Simulation summary

TiNb7 (I4/mmm) by DFT-PBEsol => calculated band gap 0.00 eV [observed: Nb0.875Ti0.125 (alloy, Im-3m): band gap = 0 eV (a metal, no gap)]
BiMoO₄ (P-1) by DFT-r2SCAN => percentage of total facet area from the dominant form in the equilibrium morphology 28 %
CaSnTeO6 (P312) by DFT-r2SCAN => formation energy from the elements -1.95 eV/atom
Ga2Te3 (Imm2) by DFT-r2SCAN => average volume per atom 32.3 A^3/atom
ZnTe (P4/nmm), (001) face by r²SCAN+D4 => E_surf 0.12 J m-2 [observed: ZnTe (F-43m): surface energy = 0.56 J/m² ((110) face, fracture energy, fracture experiments)]
CaAlO(BO3) (Ccc2) by DFT-HSE06 => calculated smallest direct gap 6.64 eV
In₇V₈SbO₂₈ (C2) by r²SCAN+U => formation energy from the elements -2.17 eV/atom
NiGa₂O₄ (Imma), ion: Cu, by: interstitial, directions: 1 by a learned potential (on structures that it relaxed and DFT didn't) => ML-potential diffusion barrier for interstitial copper along the most favourable path 0.549 eV
TiAs₂O₇ (C2/c), (100) face by DFT-r2SCAN => r2SCAN molecular adsorption energy of H₂ -0.08 eV
TlPb₄Se₅ (I4/mmm), (001) face by DFT-r2SCAN (remark: on the TlSe side of (001), C next to Tl, O to Se) => CO₂ dissociation barrier relative to the adsorbed molecule at the r2SCAN level 3.43 eV, dissociative adsorption barrier of gas-phase CO₂ (r2SCAN) 3.285 eV, energy of the CO₂ dissociation transition state with the r2SCAN functional 3.29 eV
LiRuSb (P4/nmm) by DFT-r2SCAN => formation energy from the elements -0.40 eV/atom
La₄Ir (I4₁/amd), (101) face by DFT-r2SCAN => work function 2.75 eV